Simulation summary

With HSE06 on r2SCAN geometries, we obtain for an In atom (bonded to 5 O; 3.73 Å from the defect) at an O vacancy (charge +2; the missing O was bonded to 3 Ga; nearest metals Ga at 1.7 Å, Ga at 2.1 Å, Ga at 2.7 Å, Ga at 2.7 Å and In at 3.3 Å) in melt-quenched amorphous InGaZnO₄ (quench rate 3 K/ps) (remark: such values missed their lab check, which had only other elements; a learned potential made the glass; includes a lasting rearrangement of the glass) a ¹¹⁵In quadrupolar coupling constant C_Q of -226 MHz.